Ca2 N4 Sr1 W1 (Pmn2_1) / PET-MAD-S 1.6 (machine-learned potential) / formation enthalpy -1.26 eV per atom
Mo1 Rh2 Ta1 Ti2 (P4mm), on the lattice of Ti2TaMoCu2 / PET-OMat-S (machine-learned potential) / Hill-averaged shear modulus GH 47.57 GPa / VRH-averaged elastic modulus E 132.5 GPa / elastic stiffness coefficient c11 233.0 GPa / elastic stiffness coefficient c12 176.4 GPa / elastic stiffness coefficient c13 190.3 GPa / elastic stiffness coefficient c33 301.8 GPa
La4 N4 Ni1 Pd1 (Cmmm) / SCAN / DOS near EF (about ±0.2 eV) 0.132 states/eV per atom
I2Br (C2), +1% uniaxial strain along [100] / r2SCAN+D3(BJ) / electron effective mass m* 0.76 m0
C15H15N3O2 (P-1), at 4 GPa / vdW-DF-C09 / electron effective mass m* 1.81 m0
Au1 Pd2 Te6 (P-31m), P-31m order with 33% unlike pairs / OFR2 / calculated energy gap 0.00 eV
Ni4 Pt1 Zn1 (Cmmm), no spin / PBEsol / volume per atom 11.6 Å³ per atom
Au1 Ni6 Pt1 (P4/mmm) / SOGGA / DOS near EF (about ±0.2 eV) 1.592 states/eV per atom / spin polarization P close to the Fermi level -72.80 % / max. atomic spin moment ms 0.631 μ_B
Ga2 Mg1 N4 Sn1 (Pmm2) / r2SCANh / median ħω of optical transitions 7.698 eV
F4 Gd3 O2 (I4/mmm) / PBEsol / volume per atom 13.1 Å³ per atom
As2 Pd1 Y1 (P4/nmm) / PBEsol+U+SOC / calculated energy gap 0.00 eV
CrAsSiO (Pmmn), spins up-up-down-down / PBEsol+SOC / DOS near EF (about ±0.4 eV) 0.304 states/eV per atom / max. atomic spin moment ms 3.331 μ_B / highest atom-resolved orbital moment mL in absolute value 0.019 μ_B / total energy with respect to the solution started from parallel spins -56.92 meV per Cr atom
C3 Mo1 Ta1 Ti1 (C2/c) / r2SCAN / DOS near EF (about ±0.4 eV) 0.378 states/eV per atom / total-energy difference E − E(ordered Imm2) -0.493 meV atom⁻¹
Cd1 Ge1 P2 (P-4m2), on the lattice of CdSnP2 / r2SCAN / DOS near EF (about ±0.2 eV) 0.102 states/eV per atom
NiAs-type ScTe (P6_3/mmc) / MACE-MPA-0 (machine-learned potential) / volume per atom 25.6 Å³ per atom
Pb3 S1 Te2 (P-3m1) / r2SCAN / bulk elastic modulus 46 GPa
As1 Ba1 Rb1 (P-62m) / r2SCAN / calculated energy gap 0.69 eV
Cs2 Pb1 Te2 (Ibam), -2.4% biaxial strain in the (001) plane / r2SCAN / elastic strain energy 5.674 meV atom⁻¹ / mean in-plane stress (negative in compression) -0.744 GPa
Pb4 S4 Se1 Zn1 (R3m) / r2SCAN / electron effective mass m* 0.90 m0
Au2 Nb2 V1 (I4/mmm) / r2SCAN / bulk elastic modulus 189 GPa
Ni2SSe2 (R-3m), at 1.5 GPa / r2SCAN+rVV10 / volume per atom 15.7 Å³ per atom
rutile MoO2 (P4_2/mnm), +1.5% biaxial strain in the (110) plane / HSE06 / calculated energy gap 0.00 eV
Br4 Li2 Mg1 (Cmmm) / rSCAN / electron effective mass m* 0.33 m0
Al3 Ga1 In1 Sb5 (R3m), +3% biaxial strain in the (0001) plane, other dimensions held / HSE06 / avg. NN distance rNN 2.712 angstrom / shortest In–neighbor distance in the first coordination shell 2.815 angstrom / longest In–neighbour distance in the first coordination sphere 2.856 angstrom
As1 Np1 Te1 (P4/nmm) / LDA / magnetic moment per atom 1.18 Bohr magnetons per atom
Ba1 Ga2 Hf1 O6 (R-3) / HSE06 / calculated energy gap 5.12 eV
Co2TaAl (P4/mmm), on the lattice of Ti2TaAl / PBEsol / magnetic moment per atom 0.46 Bohr magnetons per atom [lab value: unstrained Co2TaAl (L2_1, Fm-3m): saturation moment per atom 0.375 μB]
C10H7F2N3O (P-1) / HSE06+D3 / lattice parameter a 4.681 angstrom / unit-cell parameter b 9.726 angstrom / unit-cell edge length c 10.64 angstrom / density ρ 1.585 g cm⁻³ / avg. NN distance rNN 1.185 angstrom / shortest N–neighbor distance in the first coordination shell 1.318 angstrom
Cd4 Se5 Sn1 (I4/mmm) / PET-OMat-S (machine-learned potential) / volume per atom 24.5 Å³ per atom
Hf3Ga3Al2 (Pmmm), on the lattice of Ti3Ga3Al2 / HSE06 / Debye temperature derived from elastic moduli 429.1 K
Co4 Cu3 Ni5 (Pmm2), at 20 GPa / r2SCAN / volume per atom 10.0 Å³ per atom
Hf1 Pt2 Se8 V1 (P2/m), spins alternating (001) planes / rVV10 / magnetic moment per atom 0.00 Bohr magnetons per atom